| Crystal | Space group | Case | Method | Remark | Result |
|---|---|---|---|---|---|
| PbSn2Mg2Te5 | #107 | - | DFT (PBEsol) | doubtful: the gap is so narrow that the bands may be inverted | hole conductivity effective mass (directional harmonic mean) 0.113 m₀ |
| Ba2ScAuO6 | Fm-3m | - | r2SCAN meta-GGA | - | calculated minimum direct band gap 1.648 eV |
| NaCaSbCl6 | P312 | - | MACE-MPA-0+D3(BJ) (machine-learned potential) | - | formation enthalpy -1.8 eV/atom |
| CH7Ga3O | #2 | under biaxial strain of -1.2% in the (010) plane | HSE06+D3(BJ) | - | calculated minimum direct band gap 3.743 eV |
| Ru7Co3 | #187 | - | DFT (PBEsol) | - | lattice parameter along the a axis 2.653 angstrom; lattice parameter c 20.54 angstrom; mass density 11.73 g cm⁻³; mean nearest-neighbour distance 2.540 angstrom |
| Zr8V | I4/mmm | - | r2SCAN meta-GGA | - | V/N 22 Å³ per atom |
| Sn3S2Te4 | #156 | - | rev-vdW-DF2 | - | formation enthalpy -0.2 eV/atom |
| MoW2Se3Te3 | P3m1 | at 4 GPa | optB88-vdW | - | D(E) averaged from about 0.2 eV below to about 0.2 eV above E_F 0.367 states/eV per atom |
| C4Br2F6Te | #15 | pressurized to 1.5 GPa | rVV10 | - | V/N 16 Å³ per atom |
| WMoRuCo5 | #1 | - | HISS | - | D(E) averaged from about 0.4 eV below to about 0.4 eV above E_F 0.358 states/eV per atom |
| NaMnHf2F11 | #12 | - | PBE+U | - | max. atomic spin moment m_s 4.690 Bohr magnetons |
| CsMg2Hg2As3 | #47 | - | PET-MAD-S 1.6 (machine-learned potential) | - | B_0 30 GPa |
| Mg2CdSn3O6 | #8 | - | vdW-DF2 | - | formation enthalpy -1.8 eV/atom |
| Au2CuSb4 | #166 | - | PET-OMat-S (machine-learned potential) | - | V/N 24 Å³ per atom |
| AgFe2GaTe4 | #1 | - | BEEF-vdW | not the ground state; doubtful: it includes the strain energy of another functional's geometry | energy relative to the I-42m ordering 5.864 meV per atom |
| C29H23OP | #9 | - | rVV10 | - | lowest zone-centre optic mode frequency (negative when imaginary) 28.45 cm^-1 |
| Zr6SnBi2 | P-62m | - | HISS | - | calculated E_gap 0.0 eV |
| HfVW2N2 | #38 | - | HSE06 hybrid DFT | - | formation enthalpy -0.5 eV/atom |
| Hf2NbSe6 | C2/m | - | rev-vdW-DF2 | - | calculated E_gap 0.0 eV |
| Cd2ZnC10N4O8H14Cl4 | #2 | - | DFT-LDA | - | V/N 11 Å³ per atom |
| BaMg2Si2O7 | #15 | under biaxial strain of +4.5% in the (001) plane | DFT (PBEsol) | without LO-TO splitting | maximum zone-center phonon frequency (no LO-TO splitting) 1022 cm^-1 |
| RbMgBiCl6 | #149 | pressurized to 3 GPa | LAK | - | optical transition energy (median) 9.436 eV |
| Ga4AlP5 | #160 | under biaxial strain of +0.8% in the (0001) plane | DFT (PBEsol) | - | calculated minimum direct band gap 1.551 eV |
| MoGa2 | #180 | under biaxial strain of -1.5% in the (0001) plane | r2SCAN meta-GGA | - | V/N 17 Å³ per atom |